Simulation summary

| Formula | Space group | System | Functional | Remark | Average distance from each atom to its closest neighbor [Å] | Film thickness (nucleus to nucleus) [Å] | Separation of the closest pair of atoms [Å] |
|---|---|---|---|---|---|---|---|
| (110)-oriented MnFe<sub>2</sub>Ge surface | Fm-3m | 7.9 Å thick layer | DFT (PBEsol) | doubtful | 2.385 | 6.280 | 2.329 |
| PtZn3 | I4/mmm | (100) surface, 9.3 Å film | DFT (r2SCAN) | - | 2.609 | 7.616 | 2.562 |
| (0001)-oriented Ca<sub>2</sub>Pd<sub>6</sub>Si surface | R-3m | 5.0 Å thick layer | DFT (PBEsol) | - | 2.466 | 2.943 | 2.316 |
| (001)-oriented Co<sub>2</sub>PtNi<sub>2</sub> surface | C2/m | 4.0 Å thick layer | DFT (PBEsol) | - | 2.415 | 2.916 | 2.401 |
| (110)-oriented Ag<sub>4</sub>CuZn<sub>5</sub> surface | P4/mmm | 4.2 Å thick layer | DFT (r2SCAN) | - | 2.611 | 2.808 | 2.519 |
| Hf2CBi | P63/mmc | (11-20) surface, 5.1 Å film | DFT (r2SCAN) | - | 2.395 | 4.298 | 2.153 |
| (110)-oriented Y<sub>2</sub>RhPd surface | Fm-3m | 9.7 Å thick layer | DFT (r2SCAN) | - | 2.854 | 7.401 | 2.763 |
| HoMn2Si2 | I4/mmm | (100) surface, 3.8 Å film | DFT (PBEsol) | - | 2.452 | 2.400 | 2.336 |
| (100)-oriented Sr<sub>3</sub>Mg<sub>2</sub>Zn<sub>7</sub> surface | C2/m | 14.0 Å thick layer | DFT (r2SCAN) | - | 2.839 | 12.76 | 2.607 |
| (100)-oriented InGa<sub>2</sub>N<sub>2</sub>As surface | Imm2 | 5.2 Å thick layer | DFT (r2SCAN) | - | 2.052 | 4.644 | 1.945 |
| (0001)-oriented TaPd<sub>3</sub> surface | P6<sub>3</sub>/mmc | 11.5 Å thick layer | DFT (r2SCAN) | - | 2.687 | 9.273 | 2.649 |
| (10-10)-oriented Mg<sub>3</sub>La<sub>3</sub>PdAu<sub>2</sub> surface | P-62m | 13.4 Å thick layer | DFT (r2SCAN) | - | 2.923 | 12.06 | 2.725 |